HSE06 predicts that K incorporated on the vanadium sublattice in alpha-Sr2VO4 (1 of 5 replaced) has a cell spin magnetic moment of 1 Bohr magnetons and a largest single-site spin moment (m_max) of 0.648 Bohr magnetons.
mTASK predicts that the (10-11) surface of MgHfO3 (R-3) (8.7 Å film) has a CBM depth below vacuum of 0.40 eV.
HSE03 gives a Sc3CP(1 1 0) slab (Cmcm) (10.0-Å-thick slab) (remark: doubtful: it includes the strain energy of another functional's geometry) a surface energy per unit area of 1.72 J/m².
PET-OMAD-S (machine-learned potential) gives BaCuSi (P4/nmm) a min. optical phonon freq. at Γ (imag. as negative) of 49.43 cm-1.
r2SCAN gives Hf2MoSi2 (P4/mbm) a formation energy from the elements of -0.82 eV atom⁻¹.
HSE06 gives Br incorporated on the I sublattice in a sheet of CdI2 (1 of 24 replaced) a CBM depth below vacuum of 3.57 eV.
r2SCAN predicts that Ti incorporated on the Al sublattice in D03-ordered Fe3Al (1 of 8 replaced) (remark: doubtful) has a substitution energy of -0.16 eV.
HSE06 predicts that a neutral In antisite on the Zr site (8-fold site) in Zr5In3 (P63/mcm) (32-atom host supercell) has a DOS near EF (about ±0.4 eV) of 0.702 states/eV per atom.
r2SCAN+D3(BJ) gives a Ga2PSb(1 1 0) slab (I-42d) (8.2-Å-thick slab) an E_vac − E_VBM of 5.11 eV.
HSE06 gives a ScHf2Zr3N6(0 1 0) slab (C2/m) (9.6-Å-thick slab) a calculated bandgap of 0.00 eV.
TASK predicts that a Cs2PoAt6(1 1 1) slab (Fm-3m) (6.9-Å-thick slab) has an E_vac − E_VBM of 5.77 eV.
LDA gives a neutral Cu-on-Zr antisite in ZrCu4Zn (F-43m) (24-atom cell, from the pure elements) a defect formation enthalpy ΔHf of 1.93 eV.
PBEsol gives Pd incorporated on the Cu sublattice in Sc3Cu2Zn (P4/mmm) (doped with 25% palladium) a DOS near EF (about ±0.4 eV) of 0.804 states/eV per atom.
PBEsol gives Co2TiSnO6 (R3) a cell volume per atom of 10.6 Å³ per atom.
r2SCAN predicts that vanadium incorporated on the Nb sublattice in CuAu-type NbIr (1 of 16 replaced) has a substitution energy of 0.07 eV.
PBEsol gives Sr2PdAuIn4 (Amm2) a DOS near EF (about ±0.2 eV) of 0.415 states/eV per atom, a G_VRH of 26.04 GPa, a VRH Young's modulus of 67.35 GPa, a ν (Hill average) of 0.293, a longitudinal acoustic velocity (polycrystalline average) of 3.342 km/s and a polycrystalline shear wave velocity of 1.807 km/s.
DD-r2SCANH predicts that Cd substituting for Sc in La2ScTaO7 (Imma) (1 in 4) has a calculated largest energy gap near the Fermi level of 3.922 eV, a calculated energy gap between occupied and unoccupied states of 1.387 eV, a cell spin magnetic moment of 1 Bohr magnetons and a largest single-site spin moment (m_max) of 0.324 Bohr magnetons.
PBEsol gives the neutral In vacancy in InGa3NAs3 (Pm) (32-atom host supercell) a DOS near EF (about ±0.4 eV) of 0.242 states/eV per atom.
r2SCAN gives a neutral S antisite on the Se site (site 3 of 3) in In8Te3Se3S2 (Pm) (vs. pure elements, 32 atoms/cell) (remark: doubtful: it includes the strain energy of another functional's geometry) a defect formation enthalpy ΔHf of -0.09 eV.
PBEsol gives a neutral In antisite on the Ir site in Y5Ir2In4 (Pbam) (44-atom host supercell) a DOS near EF (about ±0.4 eV) of 0.571 states/eV per atom.
r2SCAN gives an Au3InAl(0 1 0) slab (P21/m) (8.5-Å-thick slab) an electron work function of 4.50 eV.
LDA gives Ag incorporated on the Co sublattice in L21 Co2FeAl (doped with 12.5% silver) a DOS near EF (about ±0.4 eV) of 0.827 states/eV per atom, a cell spin magnetic moment of 18.83 Bohr magnetons and a largest single-site spin moment (m_max) of 2.627 Bohr magnetons.
PET-OMat-S (machine-learned potential) predicts that Cl incorporated on the Te sublattice in Hf3S3Se2Te (P3m1) (1 of 4 replaced) (remark: doubtful: it includes the strain energy of another functional's geometry) has a substitution energy of -1.43 eV.
SevenNet-l3i5+D3(BJ) (machine-learned potential) predicts that In4Al4AsP5Sb2 (P1) has a cell volume per atom of 25.1 Å³ per atom.